{"formula": "K3VO3S", "sg": "No. 11", "xc": "DFT-HSE06", "calculated min. direct gap [eV]": 4.38, "calculated SOC-corrected band gap [eV]": 4.34}
{"formula": "Ag2HgSnTe2Se2", "sg": "No. 5", "xc": "r2SCAN+rVV10", "electron effective mass along b [m₀]": 0.074, "electron effective mass in a direction tilted 16 degrees from the perpendicular to the ab plane [m₀]": 0.075, "electron effective mass at 16° from the a axis [m₀]": 0.10}
{"formula": "TiV", "sg": "Pm", "xc": "DFT-r2SCAN", "shear modulus [GPa]": 44.7, "Young's modulus [GPa]": 118, "Poisson ratio (ν)": 0.32, "D_calc [g/cm³]": 5.15, "incompressibility K [GPa]": 110, "universal anisotropic index": 0.10}
{"formula": "Ba3ZnGa2", "sg": "Cmmm", "xc": "DFT-r2SCAN", "density of states at the Fermi level [per eV per atom]": 0.76}